Calculated properties

hybrid DFT (HSE06) predicts that the complex formed by boron replacing carbon and chlorine replacing carbon in 4H-silicon carbide in P63mc (4H polytype, charge -1, spin 1/2, on the hexagonal site of C and the quasi-cubic site of C, about C1 symmetry, nucleus: Cl with 3 Si at 2.20 to 2.45 Å, part of the defect, 2.45 Å from the atom with the most spin) (remark: the isotropic part lacks core polarization; in a test radical the isotropic part was over 25% off the all-electron value) has a ³⁵Cl A-tensor eigenvalue with the smallest absolute value of 39.3 MHz, an intermediate-magnitude principal value of the ³⁵Cl hyperfine tensor of 39.5 MHz and a chlorine-35 hyperfine interaction principal value of greatest magnitude of 47.0 MHz.
PBE0-D3(BJ)/SMD//B3LYP-D4 predicts that aqueous-phase Si–Sb bond cleavage of Si(OH)3–SbH2 by the HF2⁻ anion (cluster model of Si doped with Sb) (3 additional explicit water molecules, 1 M etchant, associative mechanism) (remark: this method missed its lab check) has a Gibbs free energy of association of the separated reactants into the reactant complex at 25 °C of 6.1 kJ/mol, a G(TS1) − G(separated reactants) for Si–F formation at 25 °C of 57.3 kJ/mol, a G_rel of the 1st intermediate (adduct, T = 25 °C, referenced to separated reactants) of 36.8 kJ/mol, a relative free energy of the bond-cleaved second intermediate bearing a new group on its center (25 °C, sum of isolated reactants set to zero) of -8.3 kJ/mol, a Gibbs energy ΔG of transition state 3 (hydrogen transfer step) with respect to infinitely separated reactants at 25 °C of 5.1 kJ/mol and a product-complex free energy at 25 °C, referenced to the free reactants of -70.7 kJ/mol.
LAK on r2SCAN geometries predicts that an O atom (bonded to 3 In and 1 Zn; 2.82 Å from the defect) at an O vacancy holding two H (charge +2; as one H on metal and a hydroxyl; the missing O was bonded to 3 In and 1 Zn; nearest metals Zn at 1.9 Å, In at 2.1 Å, In at 2.2 Å, Ga at 3.7 Å and In at 3.8 Å) in amorphous 2:1:2 indium-gallium-zinc oxide (remark: such values missed their lab check; a learned potential made the glass) has a ¹⁷O NMR quadrupolar coupling parameter C_Q of -3.12 MHz.
harmonic transition-state theory on optB88-vdW//rev-vdW-DF2 predicts that the reaction SiH3Cl* → SiH3* + Cl* on Si-terminated NbSi2(10-12) precovered with 3.9 N(CH3)2 per nm² (1.53 nm² cell) (remark: the same calculation in rev-vdW-DF2 missed its lab check on clean surfaces' barriers; an adsorbed state may be short-lived; the layer rearranges into a higher form than its reference, and a lower one may exist; only an estimate, as no saddle converged) has a log10 of the forward rate constant in s⁻¹ at 200 °C of 6.1, a log10 of the forward rate constant in s⁻¹ at 300 °C of 6.9 and a log10 of the forward rate constant in s⁻¹ at 400 °C of 7.4.
hybrid DFT (HSE06) predicts that niobium replacing zinc in ordered Mg0.5Zn0.5Se in P-4m2 (chemically ordered alloy) has an emission FWHM at room temperature for electron capture in charge state +2 of 0.36 eV.
rev-vdW-DF2 gives the band of the wag of AsH2 bonded to Ge (one mode per cell) at the reacting site after the step AsH3(g) → AsH2* + H* (at the two atoms of one dimer (bare Ge and bare Ge)) on clean Si(001)-2×1, with its top two layers of Ge (cell area 2.4 nm²) (remark: not checked against measurements; the product may have lower forms) an IR intensity per cell from the dynamic dipole normal to the surface of 3.3 km/mol.
DFT (r2SCAN) predicts that an O atom (bonded to 4 Zn; 3.03 Å from the defect) at an O vacancy (charge +2; the missing O was bonded to 1 In and 3 Zn; nearest metals Zn at 2.2 Å, In at 2.3 Å, Zn at 2.3 Å, Zn at 2.5 Å and Zn at 3.3 Å) in amorphous In-Zn oxide (In:Zn = 1:5) (remark: not checked against measurements; a learned potential made the glass; without the cell's charged background, about 0.2 eV higher per unit of positive charge; with the core hole its sign may differ) has an initial-state O 1s core-level binding energy shift relative to the O average in the defect-free film of 0.33 eV and an initial-state chemical shift of the O 1s XPS binding energy from the same atom's defect-free value of 0.30 eV.
HISS gives an O vacancy near the interface of SiO2 on the polar faces of Al0.25Ga0.75N (3.0 Å into the amorphous SiO2 from interface 1, the metal face, (0001), of Al0.25Ga0.75N against SiO2, total charge 0, reaction: Si-Si + H2 → Si-H + H-Si) (remark: one path at one site in one model; an end point may not be fully relaxed; not checked against measurements) an IS energy referenced to the separated reactants, neutral site and gas-phase H2 of 0.81 eV, an ETS − E(site⁰) − E(H2, gas) of 1.45 eV and a final-state energy, EFS, with the bare neutral site and H2 in the gas phase as the energy zero of -0.73 eV.
DD-PBE0 on HSE06 geometries gives the complex formed by nitrogen replacing oxygen and titanium replacing hafnium in ordered Hf0.5Zr0.5O2 in Pc (polar orthorhombic phase, Hf and Zr in alternate (001) planes, charge 0, spin 1/2, on the O site with 2 Hf and 1 Zr at a mean 2.11 Å, about C1 symmetry, nucleus: Ti with 1 N at 1.94 Å and 6 O at 2.02 to 2.32 Å, part of the defect, 1.94 Å from the atom with the most spin) (remark: this charge is never the stable one) a spin density integrated over the atom's Voronoi cell of -0.017 electrons.
rev-vdW-DF2 gives the band of the umbrella of CH3 bonded to Si (3 modes per cell) at the reacting site before the step O-SiMe3* + MoO2Cl2 → O-MoO2Cl* + SiMe3Cl (earlier: SiMe3(NMe2) binds at O-H and loses NMe2 as HNMe2) on α-cristobalite SiO2(101) with 4.9 single silanols per nm² (1.6 nm² cell) (remark: such values missed their lab check in r2SCAN+rVV10) an ω_harm (intensity-weighted mean) of 1243 cm^-1.
PBEsol ΔSCF on r2SCAN+rVV10 geometries predicts that a C atom (in C3H6O; bonded to O and 2 C, and to O of the surface) of reacted acetone (turned into C3H7O2 (with OH from the slab, on Ti)) on hydroxylated anatase TiO2(001), with 4.7 terminal OH per nm² (coverage 0.78 per nm²) (remark: not checked against measurements; the real surface's full reconstruction is left out; other products may be lower) has a core-level C 1s binding-energy shift (relative to C bonded to O and 2 C in gaseous acetone) of -0.23 eV.
LC-ωPBE-D3(BJ)/SMD//B3LYP-D4 predicts that the reaction of HCl with GeH2(OH)–SeGeH3 (model compound for GeSe) that cleaves the Ge–Se linkage in aqueous solution (+3 explicit H2O, [preassociated etchant] = 1 M, direct path, no adduct, not the lowest found) (remark: this method missed its lab check; the vibrations don't confirm a saddle) has an activation free energy at 25 °C (largest rise from the reactants or any earlier minimum) of 57.6 kJ/mol.
PBEsol on HSE06 geometries gives Sc on Mg's site next to interstitial H in MgO in Fm-3m (charge +1, spin 1/2, about C3v symmetry, nucleus: Mg with 1 H at 1.88 Å and 6 O at 2.04 to 2.24 Å, 1.88 Å from the atom with the most spin, mean of 3 alike) (remark: this charge is never the stable one) a ²⁵Mg nuclear quadrupole coupling constant of 0.48 MHz and a spin density integrated over the atom's Voronoi cell of 0.000 electrons.
DFT (r2SCAN) gives Nb at the coincidence interface of Ru(0001) with β-Si3N4(0001) (substituting for Ru 0.9 Å from the interface plane, one solute atom per 1.58 nm², matched at 25:3 surface cells, rotated by 30°, Si3N4 strained by 2.6% and 2.6%) (remark: not checked against measurements; an idealized interface, with no sites tried inside the Si3N4) a solute segregation energy, referenced to a substitutional site in bulk Ru (negative values favour segregation) of -1.00 eV.
HSE06 at r2SCAN's lattice predicts that the complex formed by hafnium replacing gallium and the oxygen self-interstitial in β-gallium oxide in C2/m (+1 charge state, on 6-fold gallium and 3-fold oxygen sites, in C1 symmetry) has an O-O bond distance at the defect site of 1.474 angstrom.
optB88-vdW//rev-vdW-DF2 predicts that SiH3CH3 adsorbed on the Cl-precovered Si-terminated C54-TiSi2(111) surface (10.3 Cl/nm²) (surface cell area 1.36 nm²) (remark: the same calculation in rev-vdW-DF2 missed its lab check on clean surfaces; the surface itself rearranges; the layer rearranges into a lower form than its reference; may include a further rebuilding of the surface; it binds differently on the clean surface) has a ΔΔE_ads vs. clean surface (positive = weaker binding) of 0.06 eV.